Relaxed structures from a DFT study of interstitial H in amorphous In-Zn oxide (In:Zn = 1:2)

They can include metastable forms and reference structures, such as a clean host or a free molecule. Learned potentials proposed many of the starting structures, and made any amorphous part.

A periodic cell (HIn24O84Zn48, charge +1), relaxed in r2SCAN:
157
Lattice="12.5277 0 0 0 12.5277 0 0 0 12.5277" pbc="T T T"
Zn 10.52 2.332 0.027
Zn 0.192 5.384 0.024
Zn 2.863 10.391 0.127
In 5.32 0.953 0.21
O 10.849 11.746 0.178
O 9.171 6.364 0.408
O 5.461 3.185 0.547
O 6.665 8.479 0.626
Zn 4.566 8.166 0.651
O 1.703 12.055 0.695
O 7.375 1.144 0.801
O 9.164 3.532 0.817
O 1.379 6.903 0.79
O 11.058 8.937 0.905
O 8.106 10.884 1.11
In 3.225 2.98 1.231
Zn 12.359 12.366 1.286
O 11.44 1.564 1.633
Zn 5.3 5.574 1.606
O 3.928 9.896 1.651
In 7.258 3.119 1.776
O 11.834 4.929 1.781
Zn 9.808 5.139 1.818
In 0.432 8.708 1.864
Zn 10.251 10.51 1.873
Zn 0.026 3.162 1.999
O 7.101 5.187 2.03
O 4.187 1.151 2.076
Zn 7.631 8.999 2.233
Zn 2.471 0.241 2.292
O 4.448 7.192 2.333
H 3.326 9.482 2.309
O 3.692 4.639 2.366
In 7.924 0.052 2.469
O 1.619 2.193 2.458
In 2.484 6.428 2.518
O 12.24 10.756 2.523
O 2.087 8.467 3.161
O 9.238 9.403 3.205
O 9.773 12.133 3.27
O 8.569 2.147 3.373
Zn 7.673 6.155 3.54
O 6.249 12.258 3.488
In 10.581 1.576 3.631
O 9.707 5.887 3.614
O 5.998 3.082 3.706
O 12.081 7.644 3.668
O 6.902 7.949 3.789
Zn 10.193 7.868 3.835
In 12.006 5.453 3.889
Zn 4.895 8.003 3.95
In 4.941 1.285 4.085
O 11.912 3.198 4.077
Zn 4.376 4.227 4.137
O 1.919 12.395 4.123
O 1.568 5.524 4.181
In 12.497 11.252 4.489
In 1.209 1.925 4.575
Zn 9.296 10.819 4.63
Zn 1.106 8.243 4.839
Zn 5.944 10.976 4.833
O 3.405 2.627 4.943
O 11.829 0.627 5.121
In 7.694 3.057 5.069
O 4.431 6.011 5.071
O 4.646 9.519 5.08
O 7.463 5.231 5.322
Zn 7.682 8.648 5.444
In 2.996 10.973 5.447
O 1.178 10.04 5.599
O 4.578 12.318 5.553
O 9.417 7.792 5.667
O 7.662 10.626 5.697
Zn 2.562 5.772 5.834
O 10.816 10.531 5.785
O 11.47 5.47 5.963
O 9.477 3.449 6.23
In 9.383 5.707 6.164
O 6.609 1.838 6.322
Zn 11.588 3.515 6.424
O 0.867 2.759 6.481
In 5.933 6.117 6.471
O 1.579 7.333 6.54
Zn 10.262 9.014 6.913
Zn 11.093 12.182 6.855
In 2.922 2.696 7.022
O 6.56 8.054 6.951
Zn 4.929 9.059 7.097
Zn 5.301 0.52 7.172
Zn 12.459 6.61 7.204
O 2.255 0.606 7.361
O 3.37 10.104 7.418
O 9.398 0.246 7.528
O 2.927 4.779 7.476
In 7.927 11.378 7.71
Zn 9.352 2.158 7.793
Zn 6.312 3.003 7.883
Zn 2.406 8.318 7.987
O 4.597 2.098 8.115
O 6.09 4.942 8.123
O 8.819 6.399 8.131
O 11.496 8.135 8.133
O 0.008 11.758 8.145
O 8.848 9.595 8.224
O 11.275 2.477 8.259
O 5.986 11.642 8.312
In 0.546 1.395 8.382
O 4.217 7.497 8.364
Zn 7.699 8.006 8.625
In 2.165 11.354 8.55
O 12.222 5.318 8.686
Zn 4.233 5.509 8.826
Zn 12.179 9.861 8.838
O 7.944 2.847 8.955
Zn 1.548 4.894 8.997
Zn 7.992 4.875 9.139
O 1.844 2.913 9.38
O 1.476 9.366 9.364
In 10.681 6.692 9.531
Zn 11.319 3.756 9.713
O 3.249 12.383 9.995
In 3.887 2.197 10.065
O 9.805 4.853 10.093
O 2.325 6.297 10.14
Zn 4.663 8.112 10.145
Zn 9.318 9.849 10.139
Zn 5.239 12.011 10.052
O 4.287 4.235 10.312
O 6.579 8.411 10.28
O 11.099 10.612 10.262
Zn 7.808 1.636 10.466
O 0.391 0.912 10.599
Zn 11.191 0.03 10.728
O 5.908 1.325 10.658
O 9.334 7.976 10.708
O 8.054 11.202 10.742
O 7.314 5.215 10.999
O 9.586 1.215 11.167
Zn 1.018 2.808 11.233
O 12.062 6.881 11.244
In 1.513 7.932 11.186
Zn 2.041 0.236 11.489
O 3.572 8.763 11.545
O 11.804 3.565 11.623
Zn 5.705 4.437 11.612
Zn 3.165 5.362 11.634
In 7.539 7.144 11.748
Zn 9.07 4.66 11.811
O 3.293 1.705 12.016
Zn 11.78 10.126 11.997
In 6.736 10.235 12.017
O 5.09 11.462 11.962
Zn 8.931 12.182 12.241
O 4.828 6.198 12.295
Zn 10.553 7.518 12.323
O 1.038 9.563 12.421
O 1.882 4.121 12.464

A periodic cell (HIn24O84Zn48, charge +1), relaxed in HSE06:
157
Lattice="12.5277 0 0 0 12.5277 0 0 0 12.5277" pbc="T T T"
Zn 10.509 2.342 0.032
Zn 0.197 5.384 0.032
Zn 2.838 10.362 0.147
In 5.32 1 0.202
O 10.862 11.732 0.187
O 9.149 6.39 0.42
O 5.46 3.208 0.551
Zn 4.565 8.133 0.635
O 6.682 8.492 0.597
O 1.71 12.049 0.685
O 7.35 1.162 0.842
O 9.151 3.543 0.814
O 1.381 6.897 0.798
O 11.062 8.931 0.917
In 3.214 2.986 1.228
O 8.102 10.908 1.165
Zn 12.362 12.359 1.287
O 11.436 1.56 1.637
Zn 5.285 5.554 1.61
O 3.932 9.866 1.643
In 7.255 3.122 1.786
O 11.835 4.927 1.789
Zn 9.815 5.145 1.811
In 0.426 8.691 1.862
Zn 10.265 10.508 1.894
Zn 0.019 3.153 2.008
O 4.179 1.165 2.059
O 7.08 5.164 2.059
Zn 7.651 8.977 2.231
Zn 2.469 0.248 2.282
O 4.439 7.178 2.336
H 3.333 9.449 2.297
O 3.675 4.626 2.375
In 7.915 0.077 2.496
O 1.62 2.19 2.458
In 2.483 6.424 2.516
O 12.245 10.755 2.534
O 2.082 8.461 3.135
O 9.251 9.389 3.21
O 9.756 12.145 3.278
O 8.582 2.154 3.386
Zn 7.688 6.139 3.544
O 6.237 12.271 3.488
In 10.586 1.57 3.625
O 9.715 5.885 3.608
O 5.999 3.05 3.73
O 12.087 7.633 3.663
O 6.908 7.937 3.772
Zn 10.203 7.855 3.847
In 12.014 5.45 3.886
Zn 4.908 8.017 3.927
In 4.912 1.277 4.057
O 11.916 3.187 4.068
Zn 4.372 4.206 4.136
O 1.932 12.403 4.123
O 1.566 5.542 4.175
In 12.512 11.254 4.486
In 1.208 1.919 4.567
Zn 9.317 10.807 4.625
Zn 1.116 8.243 4.821
Zn 5.942 10.991 4.836
O 3.398 2.611 4.947
O 11.834 0.615 5.097
In 7.7 3.038 5.075
O 4.436 5.98 5.085
O 4.64 9.529 5.066
O 7.486 5.205 5.321
Zn 7.681 8.635 5.43
In 3.007 10.985 5.447
O 1.202 10.047 5.563
O 4.578 12.336 5.551
O 9.413 7.777 5.671
O 7.664 10.617 5.674
Zn 2.562 5.784 5.837
O 10.831 10.524 5.786
O 11.467 5.464 5.949
O 9.485 3.444 6.226
In 9.392 5.693 6.165
O 6.678 1.847 6.378
Zn 11.593 3.507 6.423
In 5.956 6.079 6.443
O 0.868 2.74 6.465
O 1.565 7.338 6.535
O 6.536 8.019 6.906
Zn 10.248 9.006 6.916
Zn 11.107 12.174 6.852
In 2.911 2.691 7.016
Zn 4.885 9.003 7.061
Zn 5.323 0.551 7.161
Zn 12.439 6.619 7.196
O 2.251 0.625 7.396
O 3.364 10.124 7.406
O 9.406 0.232 7.521
O 2.906 4.765 7.472
In 7.931 11.38 7.665
Zn 9.351 2.147 7.779
Zn 6.321 3.009 7.92
Zn 2.382 8.332 7.985
O 4.588 2.118 8.11
O 6.084 4.95 8.111
O 8.829 6.383 8.115
O 11.486 8.143 8.14
O 8.819 9.6 8.21
O 0.022 11.768 8.151
O 11.284 2.471 8.266
O 6.034 11.703 8.318
In 0.549 1.4 8.403
O 4.184 7.508 8.356
Zn 7.682 7.984 8.575
In 2.176 11.365 8.553
O 12.213 5.331 8.683
Zn 4.229 5.506 8.797
Zn 12.183 9.871 8.856
O 7.97 2.861 8.97
Zn 1.539 4.897 8.992
Zn 8.006 4.885 9.153
O 1.834 2.916 9.392
O 1.478 9.383 9.368
In 10.694 6.701 9.538
Zn 11.302 3.768 9.71
O 3.261 12.376 9.995
In 3.88 2.215 10.055
O 9.813 4.886 10.116
O 2.301 6.3 10.146
Zn 4.668 8.121 10.134
Zn 9.29 9.847 10.124
Zn 5.261 12.045 10.056
O 6.581 8.334 10.215
O 4.282 4.243 10.301
O 11.081 10.608 10.267
Zn 7.818 1.651 10.471
O 0.394 0.906 10.603
Zn 11.195 0.023 10.729
O 5.91 1.364 10.662
O 9.357 7.979 10.705
O 8.04 11.161 10.811
O 7.309 5.24 11.002
O 9.581 1.197 11.188
Zn 1.01 2.808 11.238
In 1.515 7.928 11.19
O 12.064 6.889 11.252
Zn 2.057 0.248 11.484
O 3.567 8.757 11.537
O 11.799 3.557 11.62
Zn 5.696 4.462 11.604
Zn 3.149 5.355 11.621
In 7.562 7.18 11.703
Zn 9.048 4.695 11.826
O 3.295 1.728 12.002
Zn 11.77 10.111 12
O 5.108 11.516 11.976
In 6.723 10.305 12.131
O 4.798 6.183 12.312
Zn 10.55 7.518 12.327
Zn 8.96 12.156 12.255
O 1.027 9.541 12.424
O 1.878 4.115 12.473
